[transition-state theory on HSE06-D3(BJ)//r2SCAN+rVV10] a-Si3N4 surface bearing 4.3 NH2 groups and 4.3 NH groups per nm², reaction [C2H3O2]* + Ru(EtCp)(NC4H4) → EtCp* + [C2H3O2]Ru(NC4H4) (Ru(EtCp)(NC4H4) = (ethylcyclopentadienyl)(pyrrolyl)ruthenium) at a full inhibitor layer of acetic acid (bound by AcOH + NH2* → C2H3O2* + NH3; 4.3 per nm²), in-plane cell area 1.16 nm², pressure of the gas 10 Pa (remark: not checked against measurements; from a constrained structure, not a true saddle; its edge-sharing tetrahedra may be unusually reactive; one patch of a glass that a learned potential made; the final products' energy is unknown; the slab has a lower form; with estimated vibrations): log10(r_net / s⁻¹) per site at 150 °C, competing reactions neglected = -60.6, log10(r_net / s⁻¹) per site at 250 °C, competing reactions neglected = -49.3, log10(r_net / s⁻¹) per site at 350 °C, competing reactions neglected = -41.7
[r2SCAN ΔSCF] 4H-SiC (P6_3mc), (N_C–V_C) defect complex, 4H polytype, charge -1, on the C site with 4 Si at 1.89 Å and the C site with 4 Si at 1.88 to 1.90 Å, atom: C with 4 Si at 1.84 to 1.89 Å, 3.2 Å from the defect (remark: such values missed their lab check): C 1s core-level shift relative to the same site in the perfect crystal = -0.66 eV, C 1s core-level binding energy shift relative to the average over C sites in the perfect crystal = -0.63 eV, initial-state component of the carbon 1s XPS chemical shift, referenced to the same crystallographic site in the defect-free host = -0.63 eV, final-state term of the C 1s CLS (referenced to the equivalent site in the defect-free bulk) = -0.03 eV
[r2SCAN+rVV10] a-SiO2 with a surface OH coverage of 4.1 per nm², (cyclopentadienyl)indium adsorbed, cell footprint 1.45 nm² (remark: one patch of a glass that a learned potential made; the reference surface relaxed to a lower form; the slab has a lower form): dipole moment change per cell upon adsorption (positive end outward = positive) = -0.02 e Å, ZPE correction to the adsorption energy = 0.02 eV, entropy of adsorption in the harmonic approximation at 250 °C and 1 bar = -152 J/(mol K)
[r2SCAN+rVV10] CF on an otherwise clean Co(0001) surface, molecularly adsorbed at 1.19 per nm² (remark: this method missed its lab check): adsorption energy, negative when adsorption is favourable = -4.73 eV
[ωB97X-D3(BJ)] the reactant complex of the gas-phase reaction Al(CH3)3 + Si(NH2)4 → Al(NHSi(NH2)3)(CH3)2 + CH4, singlet; second reactant: a molecular model of an amino group; surface modeled: silicon nitride: entropy with respect to the infinitely separated reactants (298 K, 1 bar) = -167.6 J/(mol K), Hirshfeld fragment charge (first reactant) = -0.29 e
[rev-vdW-DF2//r2SCAN+rVV10] AlN(0001) with 3/4 ML NH2 and 1/4 ML NH3 on the top-layer Al atoms, tetrakis(dimethylamido)hafnium adsorbed, cell footprint 1.00 nm² (remark: not checked against measurements; the polar slab has an unscreened field): ΔE_ads for the molecularly adsorbed state (negative = stable) = -0.64 eV
[r2SCAN-D4//PBE0-D3(BJ)] gas-phase reaction SiMe(NH2)3 → SiMe(NH2)2 + NH2 (remark: not checked against measurements): reaction enthalpy for bond cleavage at 298 K = 437.6 kJ/mol
[r2SCAN + T-matrix and Boltzmann transport] zincite (ZnO), P_O, neutral defect, S = 1/2, concentration 1 × 10²⁰ cm⁻³, directionally averaged (remark: this method missed its lab check; leaves out scattering by the defect's spin or reorientation; the change in the bonds probably reaches beyond the atoms calculated): lattice thermal conductivity reduction at room temperature = 41 %, 1/κ_defective − 1/κ_pristine at room temperature = 14 m K/kW